DFT results

We ran r2SCAN on Ta2Si on O-terminated diamond(001) and found that its interfacial energy is -2.18 J/m2.
When Ti3AlC2 on AlSb(001) is calculated with r²SCAN with HSE06 band edges (remark: this method failed its lab check), the electron barrier height is 1.00 eV and the hole barrier height is 0.57 eV.
When substitutional Sn on the Ge/Si site at the PtSi(110)/Si₀.₅Ge₀.₅(111) interface (1.25×10¹⁴ atoms/cm²) is calculated with r2SCAN (remark: an idealized interface; this method failed its lab check), the relative energy (Si site in the 2nd atomic layer of PtSi vs. main interface site) is 0.10 eV, the energy relative to the main interface site (Si site, third atomic layer of PtSi) is 0.00 eV and the E(Si site, bulk PtSi) − E(main interface site) is 0.76 eV.
We ran r²SCAN+rVV10 on the rhombohedral AlF₃(0001)/hexagonal MoTe₂(0001) interface and found that its work of separation is 0.18 J/m2, its shortest nearest-neighbour distance across the interface is 3.19 Å and its dipole-induced potential shift at the interface is 0.08 eV.
When WSi2 on Si(110), with segregated Ge is calculated with r2SCAN, the interfacial energy is 1.67 J/m2.
When VGe₂/α-Ga₂O₃(0001) is calculated with r2SCAN, the interfacial energy is 0.97 J/m2.
When As in place of Si at the interface of WSi2(110) on Si(001) (0.56×10¹⁴ per cm²) is calculated with r2SCAN (remark: a nearly equal site gives another shift; the reference site may not be converged; an idealized interface; this method failed its lab check), the segregation energy relative to bulk silicon is -0.68 eV and the impurity segregation energy (interface minus bulk WSi₂) is -1.46 eV.
When P4/mbm Mo3B2(100) on Pbcn Rh2S3(100) is calculated with r²SCAN+rVV10 (remark: this method failed a lab check: work of separation), the work of separation is 3.48 J/m2.
We ran r²SCAN+rVV10 with HSE06 band edges on a cubic CeO₂(111)/hexagonal MoSe₂(0001) junction and found that its valence-band edge of the film above that of the substrate is -1.83 eV and its conduction-band edge of the film above that of the substrate is 0.25 eV.
We ran r²SCAN+rVV10 on I41/amd ZrSiO4(110) on Pm-3m Ca3PN(100) and found that its work of separation is 1.98 J/m2, its shortest nearest-neighbour distance across the interface is 1.91 Å and its dipole-induced potential shift at the interface is 1.01 eV.
When the tetragonal Hf₃Te₂(001)/tetragonal PtS(110) interface is calculated with r²SCAN+rVV10 (remark: this method failed a lab check: work of separation), the work of separation is 0.64 J/m2.
We ran r²SCAN+rVV10 on the ML PtS₂/Os(101̄0) interface (remark: the sheet didn't stay whole) and found that its energy per unit area to separate the interface into unrelaxed slabs is 2.888 J/m2, its height of the monolayer above the substrate surface is 1.822 Å, its contact work function is 5.160 eV and its sheet-induced vacuum level shift is 0.359 eV.
We ran r²SCAN with HSE06 band edges on Ti₃Pt/InGaAs₂(001) (remark: this method failed its lab check) and found that its electron barrier height is -0.13 eV and its hole barrier height is 0.64 eV.
When a cubic SrZrO₃(110)/orthorhombic Sb₂Se₃(100) junction is calculated with r²SCAN+rVV10 with HSE06 band edges, the valence-band edge of the film above that of the substrate is -1.43 eV and the conduction-band edge of the film above that of the substrate is 2.08 eV.
We ran HSE06+SOC on the Zn₀.₄₃₇₅Mg₀.₅₆₂₅S₀.₅₆₂₅Se₀.₄₃₇₅–AlSb₀.₀₆₂₅As₀.₉₃₇₅ heterointerface, pseudomorphic on GaAs(110) and found that its valence-band edge of the first layer above that of the second layer is -1.569 eV, its theoretical band gap of the first layer is 3.364 eV and its theoretical band gap of the second layer is 1.765 eV.
We ran r²SCAN with HSE06 band edges on TaC on Ga2AsSb(001) (remark: this method failed a lab check: a barrier's change between two contacts on one III–V crystal; this method failed a lab check: a barrier's change between two nitrides or other such compounds on Si or Ge) and found that its electron barrier height is 0.05 eV and its hole barrier height is 0.36 eV.